C13H11ClN2O2 (P21)
functional: r2SCAN+rVV10
cell volume per atom: 9.9 Å^3/atom

Cd2TlRb2F7 (I4/mmm)
functional: r2SCAN shifted to the HSE06 gap
RI (long-wavelength limit): 1.58
ε∞: 2.49
refractive index at 589 nm: 1.60
long-wavelength birefringence: 0.001
refractive-index anisotropy at 589 nm: 0.001
Abbe number (νd): 49

TiLiNaN2 (C2/m)
functional: r²SCAN
conduction-band density-of-states effective mass: 1.8 mₑ
electron effective density of states (Nc) at 300 K: 6.2e+19 per cm³
ΔE to next CB: 0.68 eV
hole effective mass: 1.5 mₑ
valence band DOS mass: 7.1 mₑ
effective density of states at the valence band edge at 300 K: 4.7e+20 per cm³

PuNp2K3S6 (C2/m)
functional: r2SCAN+rVV10
average Bader volume per K atom: 20.9 Å³
average Bader volume per Np atom: 21.2 Å³
average Bader volume per Pu atom: 21.0 Å³
average Bader volume per S atom: 32.7 Å³

Al2ZnTa (I4/mmm)
functional: r²SCAN
C11: 221 GPa
C12: 144 GPa
C13: 64.8 GPa
C33: 293 GPa
C44: 108 GPa
C66: 166 GPa

UBi2Na3Te6 (C2/m)
functional: r2SCAN+rVV10 shifted to the HSE06 gap
index of refraction at 589 nm for light polarized perpendicular to the ab-plane: 3.13
index of refraction at 589 nm along a principal axis tilted 24° from b: 3.46
refractive index at 589 nm in a direction 24° from the a axis: 3.49

Np3YRb2O12 (P-1)
functional: r2SCAN+U
magnetization M: 0.00 μ_B/atom

AmCuOSe (P4/nmm)
functional: r²SCAN
average Cu Bader charge: 0.36 e
average Am Bader charge: 1.92 e
average O Bader charge: -1.30 e
average Se Bader charge: -0.99 e